Simulation summary

Calculations on Zn3Cd3S2SeTe3 (Cm) with DFT (PBEsol) yield a heat of formation of -0.50 eV per atom.